First-principles data

optB88-vdW predicts that the point defect N_O in rutile-type RuO₂ (25% N) has an electronic density of states near the Fermi level (within about 0.4 eV) of 0.847 states/eV per atom. HSE gives Hf₃SnO₈ (space group No. 215) a cell volume per atom of 10.9 Å³ per atom. r²SCAN gives the point defect v_Mn⁰ in Rb₂NaMnH₆ (space group No. 164) (60-atom cell) a mean radial displacement of the defect's first coordination shell (positive outward) of 1.055 Å and a max. displacement of host atoms of 1.077 Å. r2SCAN+D3(BJ) predicts that the point defect Bi_Te (next to 1 Ti and 2 Zr) in ZrTiTe₄ (space group No. 10) (1 in 16) has an electronic density of states near the Fermi level (within about 0.4 eV) of 0.408 states/eV per atom. PBEsol+DMFT gives Ca₂Ni₂Zn (space group No. 71) a theoretical band gap Eg of 0.00 eV. GW (G₀W₀@r2SCAN) gives the point defect v_O⁰ (4-fold site) in SrAuO₂ (space group No. 12) (24-atom cell) a theoretical widest gap in the density of states around EF of 2.446 eV and a theoretical electronic gap between occupied and empty levels of 2.446 eV. GGA-PBEsol predicts that In₂Ga₂S₅Se (space group No. 5) has a cell volume per atom of 20.5 Å³ per atom. r2SCAN+rVV10 gives the point defect Ruᵢ⁰ in ZrRuI₆ (space group No. 157) (24-atom cell) a max. displacement of host atoms of 1.061 Å. r²SCAN gives the point defect v_Rb⁰ in RbLaS₂ (space group No. 166) (28-atom cell) a mean radial displacement of the defect's first coordination shell (positive outward) of 0.066 Å and a max. displacement of host atoms of 0.085 Å. HSE gives a (100) slab of ZrAuCu (space group No. 107) (6.8 Å film) (remark: doubtful: it includes the strain energy of another functional's geometry) a surface energy σ of 1.90 J/m2. OFR2 gives the point defect Rh_Si in beta-Y₂Si₂O₇ (1 in 6) a total spin magnetic moment of the cell of 1 μB and a maximum spin magnetic moment on a single atom of 0.546 μB. r2SCAN+SOC gives the point defect Te_P in enargite-type Cu₃PSe₄ (1 in 4) (remark: doubtful: it includes the strain energy of another functional's geometry) a substitution energy of 1.33 eV. GGA-PBEsol gives Ca4PbTe5 (space group I4/mmm) a Debye characteristic temperature from elastic data of 226.9 K. HSE predicts that P substituting for O (next to 1 Ru) in layered perovskite Sr2RuO4 (space group I4/mmm) (1 in 20) has an electronic density of states near the Fermi level (within about 0.4 eV) of 0.242 states/eV per atom. HISS gives Ti₄Nb₃ (space group No. 139) a theoretical band gap Eg of 0.00 eV. GGA-PBEsol gives the (11-20) surface of BaCaAg2Zn2 (space group P-3m1) (7.0 Å film) a surface energy σ of 0.79 J/m2. r²SCAN gives the point defect Bi_Zn (site 1 of 3) in MgCdZn₆S₈ (space group No. 111) (1 in 12) a total spin magnetic moment of the cell of 1 μB and a maximum spin magnetic moment on a single atom of 0.289 μB. rev-vdW-DF2 gives a (110) slab of WAl (space group No. 129) (11.5 Å film) an electronic density of states near the Fermi level (within about 0.2 eV) of 0.461 states/eV per atom. DFT-LDA gives Pd₇Al₃ (space group No. 12) an electronic density of states near the Fermi level (within about 0.2 eV) of 0.297 states/eV per atom. r²SCAN predicts that the (001) surface of Ta2WO6 (space group P42/mnm) (12.7 Å film) has an electronic density of states near the Fermi level (within about 0.2 eV) of 0.441 states/eV per atom. r2SCAN+D3(BJ) gives the point defect v_Cu⁰ in CuInSn₂ (space group No. 123) (32-atom cell) an electronic density of states near the Fermi level (within about 0.4 eV) of 0.378 states/eV per atom. HISS predicts that Y₂Cu₂P₃ (space group No. 2) (remark: doubtful: the average over energy may be far from the value at the Fermi level itself, and can even change the other way) has an electronic density of states near the Fermi level (within about 0.4 eV) of 0.035 states/eV per atom. PBEsol+DMFT predicts that the point defect Mn_Hf in HfTi₃C₂ (space group No. 164) (16.7% Mn) has a largest lasting magnetic moment of any d shell in the paramagnetic regime of 1.338 μB and a largest instantaneous d-shell moment m_inst of 2.356 μB. HISS predicts that the point defect v_Mn⁰ (14-fold site) in Mn₃Ga₄ (space group No. 166) (28-atom cell) has an electronic density of states near the Fermi level (within about 0.4 eV) of 0.263 states/eV per atom, a near-EF spin polarization of -15.10 %, a total spin magnetic moment of the cell of 39.72 μB and a maximum spin magnetic moment on a single atom of 3.877 μB. r2SCAN+SOC predicts that the point defect As_Ge in SnGeSi₆ (space group No. 156) (1 in 4) (remark: doubtful: it includes the strain energy of another functional's geometry) has a substitution energy of 0.44 eV. PBEsol+D3(BJ) predicts that a (100) slab of Cd₃S₂Te (space group No. 44) (8.5 Å film) (remark: doubtful: it includes the strain energy of another functional's geometry) has a surface energy σ of 0.60 J/m2. GGA-PBEsol gives Ba2SrMg (space group P4mm) (remark: without LO-TO splitting) a highest phonon wavenumber at q = 0 (without LO–TO splitting) of 163 cm-1. r2SCAN+D3(BJ) gives Cl substituting for Se (site 1 of 7) in Pt4Se7Te (space group P3m1) (1 in 21) a substitution energy of 0.36 eV. GGA-PBEsol gives a (110) slab of K₂MnHgCl₆ (space group No. 2) (3.6 Å film) (remark: not the ground state) an ionisation energy of 4.69 eV. r²SCAN predicts that the point defect Sb_P in CaNi₄AsP₂ (space group No. 123) (1 in 8) has an a-axis length of 3.941 Å, a length of lattice vector c of 7.318 Å, a mean distance between the dopant and its 5 nearest neighbours of 2.582 Å and a relative change in volume per atom of 3.061 %. r2SCAN+D3(BJ)-ATM predicts that the point defect Hf_La (7-fold site) in monoclinic La₂SiO₅ (1 in 8) has a total spin magnetic moment of the cell of 1 μB. PET-OMAD-S (machine-learned potential) predicts that a (100) slab of LaCu₂ (space group No. 141) (11.9 Å film) has a surface energy σ of 0.91 J/m2.